Sc₃PtAu₃Al₂ in Amm2, without spin polarization
functional: DFT-r2SCAN
G: 38 GPa
modulus of elasticity: 102 GPa

Mn2GeSiTe6 in R3
functional: DFT-r2SCAN
formation energy from the elements: -0.28 eV per atom

BaHF₃ in P2₁/m
functional: r²SCAN+rVV10
magnetic moment per atom: 0.00 μ_B/atom

CsCl-type PrHg
functional: DFT-PBE
remark: 4f moments left out
largest local moment: 0.21 Bohr magnetons
μ0M: 0.09 T
spin polarization ratio at the Fermi energy (absolute value): 40 %
min(E_non-FM) − EFM: 12 meV per magnetic atom